Calculated properties

compound; symmetry; system; theory; remark; result
[WO₂(C₂H₃O₂)(OH)₂(H₂O)]⁻(aq); -; "distorted octahedral, singlet, ligand bound by 1 carboxyl O; ligand, in any protonation state: acetate"; B3LYP-D4/C-PCM with no outer waters; -; "internuclear distance between the most positively charged H and the O bonded to it 0.970 angstrom; ZPVE 283.4 kJ/mol; CN(W) 6"
amorphous mixed oxide of indium, gallium and zinc in the atomic proportions 2:1:1; -; "O atom (neighbours Ga at 1.83 Å (which has 4 O), Zn at 2.04 Å (4 O), In at 2.13 Å (5 O), Zn at 2.32 Å (4 O); 2.01 Å from the defect) at an O vacancy (charge +2; the missing O was bonded to 1 In, 1 Ga and 2 Zn; nearest metals Zn at 1.9 Å, In at 2.4 Å, Zn at 2.8 Å, Ga at 2.8 Å and Ga at 3.6 Å)"; LAK ΔSCF on r2SCAN geometries; "not checked against measurements; a learned potential made the glass; includes a lasting rearrangement of the glass; without the cell's charged background, about 0.2 eV higher per unit of positive charge"; ΔEB(O 1s) with respect to the pristine-film O average 0.83 eV
O⁻ formation from gas-phase ZrOF₂⁻ by neutral loss of ZrF₂; -; -; ωB97M-V//ωB97X-D3(BJ); "not checked against measurements; a ground state's spin is unsure"; dissociation energy D_0 7.55 eV
aqueous etch step in which H₃PO₄ breaks the Si-N bond of Si(OH)₂-NH in silicon nitride modeled as the ring cluster Si(OH)₂NH(SiH₂NH); -; 3 additional explicit water molecules, 1 M etchant, associative mechanism; r2SCAN-D4/SMD//B3LYP-D4; this method missed its lab check; "relative Gibbs energy of the pre-reactive complex (25 °C, separated reactants as zero) -6.1 kJ/mol; ΔG of the adduct intermediate with respect to the separate reactants at 25 °C -58.1 kJ/mol; Gibbs energy at 25 °C of the second transition state, where the silicon–nitrogen bond breaks, referenced to infinitely separated reactants -55.8 kJ/mol; G(product complex) − G(separated reactants) at 25 °C -126.4 kJ/mol"
fluorinated m-HfO₂(1̄11) slab with 18.3 F atoms per nm² of surface; -; "surface F atom (bonded to 3 Hf; 1.4 Å below the surface's top heavy atom; one of 3 alike)"; r2SCAN on r2SCAN+rVV10 geometries; the surface is metastable, as it has a lower form; "Bader effective charge of fluorine in the ground state -0.74 e; Bader atomic charge q(F) in the core-hole final state, hole charge counted -0.02 e"
the reaction NiCl2* + H* → NiCl* + HCl* on Si-terminated NiSi2(111); -; -; rev-vdW-DF2; this method puts whole depositions too far uphill; reaction energy for separately adsorbed reactants and products 0.49 eV
stepped Ag(100) surface with a single W adatom at a close-packed step; -; -; transition-state theory on RPBE with r2SCAN+rVV10's prefactor; "the same calculation in r2SCAN+rVV10 missed its lab check on barriers; the adatom is metastable, as it's lower once it enters or rearranges the surface"; "step-edge diffusion hop rate per path along the lower side of the step at 25 °C 740000 s⁻¹; step-edge diffusion hop rate per path along the lower side of the step at 100 °C 1.5e+07 s⁻¹; step-edge diffusion hop rate per path along the lower side of the step at 250 °C 4.5e+08 s⁻¹; step-edge diffusion hop rate per path along the lower side of the step at 400 °C 3e+09 s⁻¹"
wurtzite AlN with 41.7% Er on the cation sublattice; -; zero pressure, one Al₂₈Er₂₀N₄₈ SQS, single-domain state; HSE06 hybrid DFT; not checked against measurements; "elastic stiffness coefficient c11 (Voigt notation) 240 GPa; elastic stiffness coefficient c12 (Voigt notation) 124 GPa; elastic stiffness coefficient c13 (Voigt notation) 123 GPa; elastic stiffness coefficient c33 (Voigt notation) 197 GPa; elastic stiffness coefficient c44 (Voigt notation) 76 GPa"
gaseous CuCl(C2H4)⁺; -; doublet, cation of: chloro(ethylene)copper; ωB97X-D3(BJ); -; "internuclear separation R(Cu–Cl) 2.069 angstrom; Cu–C distance (center to ligand) 2.184 angstrom; C2H4-Cu-Cl angle 167 degrees"
amorphous InGaZnO4; -; "O atom (bonded to 3 Ga; 2.80 Å from the defect) at an O vacancy holding one H (charge +1; as H on metal; the missing O was bonded to 2 In, 1 Ga and 1 Zn; nearest metals Ga at 1.7 Å, In at 2.4 Å, Zn at 2.6 Å, In at 2.8 Å and Zn at 3.2 Å)"; LAK on r2SCAN geometries; "such values missed their lab check; a learned potential made the glass"; C_Q(¹⁷O) 4.80 MHz
gas-phase reaction AlMeCl2 + NH3 → AlCl2(NH2) + CH4; -; -; transition-state theory on ωB97M-V//PBE0-D3(BJ); "not checked against measurements; the barrier from the reactants' complex may be much higher"; "base-10 logarithm of the per-molecule reaction rate in s⁻¹ at 200 °C and p(co-reactant) = 100 Pa 0.2; base-10 logarithm of the per-molecule reaction rate in s⁻¹ at 300 °C and p(co-reactant) = 100 Pa 0.6; base-10 logarithm of the per-molecule reaction rate in s⁻¹ at 400 °C and p(co-reactant) = 100 Pa 0.9"
β-Ga2O3; C2/m; As on O's site, on the O site with 3 Ga neighbours at a mean 1.91 Å, net spin 1 μB at charge +2 and 0 μB at charge +1, in a metastable form at charge +1; HSE06 + one-dimensional multiphonon theory; "one charge is never the lowest (negative U); the host also self-traps holes; the repulsion is overstated; such values missed their lab check badly, and real capture can be far faster"; "direct multiphonon hole capture cross-section at 300 K, charge state +1 1.1e-23 cm²; direct multiphonon hole capture cross-section at 450 K, charge state +1 2.2e-22 cm²; direct multiphonon rate coefficient for hole capture at T = 300 K into the defect with initial charge q = +1 6.4e-17 cm³/s; activation energy of the hole capture cross section near 300 K for charge state +1 0.19 eV"
ligand exchange [Ti(OH)₄(H₂O)₂] + C₃H₇NO₃ → [Ti(C₃H₆NO₃)(OH)₃(H₂O)] + 2 H₂O in water; -; ligand, in any protonation state: L-serinate; ωB97M-V/C-PCM//B3LYP-D4 with no outer waters; not checked against measurements, and ωB97M-V/SMD's mean absolute error on binding constants is 8.1 log units; log_10 K (25 °C) 10.9
amorphous WO₃ surface bearing 4.1 OH groups per square nanometer, a model of the native oxide on W metal; -; "reaction C3H9OSi* + H2 → C3H10OSi + H* at a full inhibitor layer of (dimethylamino)trimethylsilane (bound by SiMe3(NMe2) + H* → SiC3H9* + C2H7N; 2.7 per nm²), lateral cell area: 1.46 nm²"; optB88-vdW//r2SCAN+rVV10; "r2SCAN+rVV10 missed its lab check on layers' densities and losses; one patch of a glass that a learned potential made"; "ΔE‡ (from the adsorbed state) 2.37 eV; energy of the transition state with respect to the separated reactants 2.26 eV; energy change of reaction from isolated reactants to adsorbed products 1.63 eV; reaction energy from the separated reactants to the separated products 2.01 eV; product desorption energy 0.38 eV"
ruthenium monoaluminide; No. 221; isolated [111] nanowire with a diameter of 0.44 nm, made, 6 atoms per unit cell, composition Al₃Ru₃; RPBE on rescaled r2SCAN geometries; -; "highest atom-resolved magnetic moment 0.76 μB; lowest signed atom-resolved magnetic moment (positive along the largest moment) -0.02 μB; net magnetic moment per 6-atom cell (sum of atomic moments) 2.22 μB"
SiPh(OMe)3 adsorbed on α-cristobalite SiO2(101) with 4.9 single silanols per nm²; -; undissociated, 0.61 molecules/nm²; HSE06-D3//r2SCAN+rVV10; the same calculation in r2SCAN+rVV10 missed its lab check; adsorption energy, defined as E(adsorbate/surface) − E(surface) − E(free adsorbate) -1.16 eV
amorphous In-Zn-O with In:Zn = 1:5; -; "Zn atom (neighbours O at 1.94, 1.96, 1.96 and 2.14 Å; nearest metal Zn at 2.82 Å; 1.97 Å from the defect) at an O vacancy (charge +1; the missing O was bonded to 2 In and 2 Zn; nearest metals Zn at 2.0 Å, In at 2.3 Å, Zn at 2.5 Å, In at 2.9 Å and Zn at 3.3 Å)"; LAK on r2SCAN geometries; "a learned potential made the glass; it may ionize in a larger cell; this form is never the stable one in HSE06"; "s-orbital spin population in the atom's PAW sphere 0.011 electrons; atomic p spin population (PAW sphere) 0.012 electrons; d contribution to the atomic spin moment inside the PAW sphere 0.008 electrons"
gaseous Hf(OMe)3; -; name: trimethoxohafnium; CCSD(T)//ωB97X-D3(BJ); not checked against measurements; "IE_v 6.20 eV; adiabatic ionization energy 5.96 eV; electron affinity (vertical) 0.43 eV; adiabatic electron affinity Eea 0.48 eV; vertical detachment energy of the anion 0.50 eV"
isolated neutral Rh–Cs diatomic system; -; lowest state found, E(AB) − E(A) − E(B); scalar-relativistic MP2; "not checked against measurements; less sure, as one determinant describes the pair poorly"; interaction energy ΔE_int at 0.9 Å 434.1 eV
Mn at the coincidence boundary between Cu (111) and hexagonal wurtzite AlN (0001̄) terminated by N; -; Γ = 1/0.72 atoms/nm², 13:9 interface supercell, twisted by 13.9°, AlN lattice strained -2.2% and -2.2%; RPBE; "the same calculation in r2SCAN missed its lab check; an idealized interface, with no sites tried inside the AlN; the fracture surfaces are metastable; the conductor would break within itself first"; Δ(2γ_int) per solute atom in the Rice-Wang model, solute on the Cu fracture surface (negative = embrittling) 0.55 eV
AlN(0001) with a mixed 3:1 NH₂:NH₃ termination, one group on every top Al atom; -; reaction N-H* + Ru(dmpd)2 → N-Ru(dmpd)* + Hdmpd (Ru(dmpd)2 = bis(2,4-dimethylpentadienyl)ruthenium), lateral cell area: 1.00 nm²; optB88-vdW//r2SCAN+rVV10; "not checked against measurements; the polar slab has an unscreened field"; "energy change of reaction from isolated reactants to adsorbed products 1.16 eV; reaction energy from the separated reactants to the separated products 2.69 eV; E(separated products) − E(separated reactants), with the surface annealed -0.12 eV; product desorption energy 1.53 eV"
reaction of H₃O⁺(aq) with the low-k SiOCH model cluster Si(CH₃)₂(OH)-OSi(OH)₃ that hydrolyzes the Si–O bond; -; 3 additional explicit water molecules, 1 M etchant, associative mechanism; PBE0-D3(BJ)/SMD//B3LYP-D4; "this method missed its lab check; the change with temperature is unreliable; probably too high, as the hydronium must stay beside the bond"; "log10(k_Eyring/s⁻¹) per bond at 80 °C with 1 mol/L etchant -3.9; log10(k_Eyring/s⁻¹) per bond at 160 °C with 1 mol/L etchant -2.7"
Hf-substituted perovskite SrTiO₃ (1 Hf on Ti sites per 4 formula units); -; stress-free, space group P1, pseudocubic axes a ≤ b ≤ c, single domain at 0 K and fixed strain; DFT-LDA; "the same calculation in r2SCAN+rVV10 missed its lab check; a very soft mode makes the permittivity uncertain along one axis; functionals disagree over twofold along one direction; the cell is polar, so this may be a frozen ferroelectric's response; its symmetry isn't settled; omits the quantum motion that keeps real SrTiO3 non-polar"; "smallest eigenvalue of the static dielectric tensor 56.7; principal static dielectric constant ε2 (ε1 ≤ ε2 ≤ ε3) 253; maximum static dielectric eigenvalue ε_max 331"
gaseous NiF(OH); -; name: fluoro(hydroxo)nickel; B2GP-PLYP-D3(BJ)//ωB97X-D3(BJ); "not checked against measurements; an electronic state is unsure"; IE_v 11.51 eV
dissociative (e,2e) reaction of gas-phase GeFBr₂ leading to neutral GeFBr and the Br⁺ ion; -; -; r2SCAN-D4//ωB97X-D3(BJ); not checked against measurements; thermodynamic threshold energy at 0 K 13.38 eV
Ta(CH₃O)₃(NH₃)* → Ta(CH₃O)₃(NH₂)* + H* on the N-terminated ε-TaN(101̄1) surface; -; -; RPBE//rev-vdW-DF2; this method puts whole depositions too far uphill; reaction energy for separately adsorbed reactants and products -1.89 eV
interstitial O in amorphous In-Ga-Zn-O with an In:Ga:Zn atomic ratio of 3:1:1; -; peroxide when q = 0, with d(O–In) = 2.19, 2.25 Å for one O, d(O–Zn) = 2.05 Å and d(O–In) = 2.23 Å for the other; HISS; "a learned potential made the glass; not checked against measurements, and a related check on crystals missed; a single hole may be bound too weakly; one site in one model; includes a lasting rearrangement of the glass"; "(-1/-2) level's depth below the conduction band minimum 1.48 eV; (-1/-2) level relative to the valence band maximum 1.60 eV"
the reaction Ru(cymene)(chd)* + O* → Ru(chd)* + cyclo[C(CH(CH3)2)CHCHC(CH3)(O)CHCH]* on Ru(10-15); -; chd: 1,3-cyclohexadiene, cymene: p-cymene; harmonic transition-state theory on RPBE//rev-vdW-DF2; the barrier may be far too high, as the path may not begin at the reactant's lowest pose; "log10 of the forward reaction rate per site in s⁻¹ at unit coverages and 200 °C -20.8; log10 of the forward reaction rate per site in s⁻¹ at unit coverages and 300 °C -14.9; log10 of the forward reaction rate per site in s⁻¹ at unit coverages and 400 °C -10.8; log10 kb (s⁻¹ per site, unit coverages) at 300 °C -8.2"
3C-carborundum; No. 216; erbium on the silicon site (ErSi), defects of charge -1, ignoring scattering from mobile carriers; r2SCAN + T-matrix and Boltzmann transport; "this method missed its lab check on dopants that give free carriers; the defect's scattering is probably a little low"; "threshold defect concentration (10% decrease in lattice thermal conductivity κ_lat, 300 K) 1.9e+18 per cm³; threshold defect concentration (50% decrease in lattice thermal conductivity κ_lat, 300 K) 3.8e+19 per cm³"
gas-phase reaction SnH3(NiPr2) → SnH4 + iPrN=CMe2; -; -; ωB97M-V//PBE0-D3(BJ); not checked against measurements; "enthalpy of activation, ΔH‡, at T = 298 K for one step 238.9 kJ/mol; one-step Gibbs energy of the transition state relative to the reactants at 298 K and 1 bar 240 kJ/mol; one-step Gibbs energy of the transition state relative to the reactants at 500 K and 1 bar 240 kJ/mol; one-step Gibbs energy of the transition state relative to the reactants at 700 K and 1 bar 239 kJ/mol"
reaction Zn(SiH₃)(g) + e⁻ → Zn⁺(g) + SiH₃(g) + 2e⁻; -; -; r2SCAN-D4//ωB97X-D3(BJ); not checked against measurements; thermodynamic threshold energy at 0 K 10.12 eV
TiN; Fm-3m; free-standing 2.99 nm thick (110) film, 20 atomic layers, 300 K, current along [001]; PBEsol on rescaled r2SCAN geometries; not checked against measurements; "Sharvin conductance per unit width with EF shifted by -0.2 eV 36.0 G₀/nm; Sharvin conductance per unit width with EF shifted by -0.1 eV 38.2 G₀/nm; Sharvin conductance per unit width with EF shifted by +0.1 eV 40.8 G₀/nm; Sharvin conductance per unit width with EF shifted by +0.2 eV 41.8 G₀/nm"